When Cs2LiLuCl6 (R-3m) is calculated with HSE06, the computed direct band gap is 6.810 eV.
We ran MACE-MPA-0 (machine-learned potential) on SnSi3O8 (R3m) and found that its minimum optical phonon frequency ω_min at the Γ point (imaginary modes negative) is -210.1 cm⁻¹.
Measurements on PdSe2 (distorted pyrite-type orthorhombic, Pbca) find a density of 6.77 g/cm³. When PdSe2 (Pa-3) is calculated with PBEsol, the a-axis lattice constant is 6.155 Å, the mass per unit volume is 7.530 g/cm^3 and the mean NN distance is 2.487 Å.
When MgZnSiGeO6 (R3) (+0.5% uniaxial strain along [0001]) is calculated with PBE, the E(ε) − E(0) is 0.136 meV/atom and the tension-positive uniaxial stress is 1.269 GPa.
We ran SevenNet-l3i5 (machine-learned potential) on W4AlN5 (tungsten aluminum nitride) (I4/m) (at 3 GPa) and found that its volume per atom is 9.9 Å^3/atom.
When TiSi5C6 (R3) is calculated with PET-OMAD-S (machine-learned potential), the volume per atom is 10.8 Å^3/atom.
Experimentally, C (Fd-3m) has a transverse speed of sound of 12.8 km/s (diamond) and a Debye temperature of 1840 K (diamond, calorimetric, specific heat). We ran PET-OMat-S (machine-learned potential) on cubic diamond (C) and found that its S-wave velocity of the polycrystalline material is 11.88 km/s and its elastic Debye temperature θD is 2160 K.
We ran rev-vdW-DF2 on ScB7N8 (Cmm2) and found that its electron effective mass is 0.80 m_0.
When Fe2Co4GePb (P4/mmm) is calculated with PW91, the magnetic moment per atom is 1.17 μ_B/atom.
When Ga3AlN2As2 (Cm) is calculated with PBE, the near-Fermi-level density of states (DOS, window half-width ≈ 0.2 eV) is 0.149 states/eV per atom.
When a freestanding sheet of SnO (tin oxide) is calculated with RPBE (remark: without LO-TO splitting), the highest Γ-point phonon frequency is 493 cm⁻¹.
We ran PBE+U on Co2Ti2O7 (Fdd2) and found that its a-axis lattice constant is 8.356 Å, its unit cell dimension b is 19.89 Å and its cell parameter along the c axis is 6.935 Å.